{"formula": "LiAgSbNbO6", "sg": "R3", "xc": "DFT (PBE)", "E_form [eV atom⁻¹]": -1.69}
{"formula": "In4AlSb5", "sg": "I-4", "xc": "DFT-LDA", "remark": "doubtful: it includes the strain energy of another functional's geometry", "E_form [eV atom⁻¹]": -0.07}
{"formula": "CoRu2Ni", "sg": "P3m1", "xc": "PET-OMat-S (machine-learned potential)", "E_form [eV atom⁻¹]": 0.12}
{"formula": "Pb2GeSn", "sg": "P3m1", "xc": "SevenNet-l3i5 (machine-learned potential)", "E_form [eV atom⁻¹]": 0.16}
{"formula": "Nb2S3Se", "sg": "Pm", "xc": "PET-MAD-S 1.6 (machine-learned potential)", "remark": "doubtful: it includes the strain energy of another functional's geometry", "E_form [eV atom⁻¹]": -1.15}
{"formula": "Ni2Tl3O4", "sg": "Fddd", "xc": "PBE+U", "E_form [eV atom⁻¹]": -0.77}
{"formula": "TiSiCSn", "sg": "Pmn21", "xc": "DFT-LDA", "remark": "doubtful: it includes the strain energy of another functional's geometry", "E_form [eV atom⁻¹]": 0.10}
{"formula": "Re2WMoO12", "sg": "P4mm", "xc": "DFT (PBEsol)", "E_form [eV atom⁻¹]": -1.88}
{"formula": "Pb2SSe", "sg": "P3m1", "xc": "PET-OMAD-S (machine-learned potential)", "E_form [eV atom⁻¹]": -0.41}
{"formula": "RhCu", "sg": "Pmma", "xc": "revTPSS", "remark": "doubtful: it includes the strain energy of another functional's geometry", "E_form [eV atom⁻¹]": 0.15}
{"formula": "ZrTiS4", "sg": "P-4m2", "xc": "DFT-LDA", "E_form [eV atom⁻¹]": -1.37}
{"formula": "WMoTe4", "case": "2D sheet", "xc": "r2SCAN meta-GGA", "remark": "doubtful: it includes the strain energy of another functional's geometry", "E_form [eV atom⁻¹]": -0.20}
{"formula": "SnSi7C8", "sg": "Cm", "xc": "SevenNet-0 (machine-learned potential)", "E_form [eV atom⁻¹]": -0.09}
{"formula": "Pb2GeSiO8", "sg": "P3m1", "xc": "DFT (PBEsol)", "E_form [eV atom⁻¹]": -1.08}
{"formula": "Fe3Ge", "sg": "Pm-3m", "xc": "PBE+rVV10L", "remark": "doubtful: it includes the strain energy of another functional's geometry", "E_form [eV atom⁻¹]": -0.11}
{"formula": "Ti3WIrCu5", "sg": "Amm2", "xc": "r²SCAN+rVV10", "remark": "doubtful: it includes the strain energy of another functional's geometry", "E_form [eV atom⁻¹]": -0.09}